According to r²SCAN+rVV10, Tl2SnTe2 (space group P-1) (ISPIN = 1) has an E_form of -0.3 eV per atom.
According to r²SCAN+U+rVV10, MoPoCl2 (space group Cm) has an E_form of -0.8 eV per atom.
At the r2SCAN meta-GGA level, Ca3CdPb2 (space group P4/nmm) shows an E_form of -0.6 eV per atom.
According to DFT (PBE), Li2HfF6 (space group P-31m) has an E_form of -3.4 eV per atom.